First-principles data

Crystal, Symmetry, Method, Result
TiW2Ir9, P4/mmm, r²SCAN, elastic constant (C11) 599 GPa; elastic constant (C12) 233 GPa; elastic constant (C13) 233 GPa; elastic constant (C33) 592 GPa; elastic constant (C44) 268 GPa; elastic constant (C66) 277 GPa
monoclinic LiBa2B5O10, P2_1/m, r²SCAN, elastic constant (C11) 193 GPa; elastic constant (C12) 50.6 GPa; elastic constant (C13) 38.4 GPa; elastic constant (C22) 93.4 GPa; elastic constant (C23) 59.1 GPa; elastic constant (C33) 131 GPa
YPb2, Cmcm, r²SCAN, elastic constant (C11) 95.1 GPa; elastic constant (C12) 33.5 GPa; elastic constant (C13) 53.3 GPa; elastic constant (C22) 80.3 GPa; elastic constant (C23) 34.2 GPa; elastic constant (C33) 98.5 GPa
monoclinic Ba2Pt2In3Sn, Cm, r²SCAN, elastic constant (C11) 63.8 GPa; elastic constant (C12) 37.5 GPa; elastic constant (C13) 33.0 GPa; elastic constant (C22) 104 GPa; elastic constant (C23) 52.9 GPa; elastic constant (C33) 89.5 GPa
orthorhombic Ba2CaF6, Immm, r²SCAN, elastic constant (C44) 27.7 GPa; elastic constant (C55) 28.4 GPa; elastic constant (C66) 14.5 GPa
cubic ZrIn6, Fm-3m, r²SCAN, elastic constant (C11) 96.7 GPa; elastic constant (C12) 44.4 GPa; elastic constant (C44) 23.2 GPa
triclinic Mg3Mn3O4(BO3)2, P1, r2SCAN+U, elastic constant (C11) 308 GPa; elastic constant (C12) 66.3 GPa; elastic constant (C13) 115 GPa; elastic constant (C22) 261 GPa; elastic constant (C23) 98.1 GPa; elastic constant (C33) 330 GPa
monoclinic BaSr4Ni, C2/c, r²SCAN, elastic constant (C11) 18.8 GPa; elastic constant (C12) 3.9 GPa; elastic constant (C13) 11.2 GPa; elastic constant (C22) 24.8 GPa; elastic constant (C23) 9.0 GPa; elastic constant (C33) 23.3 GPa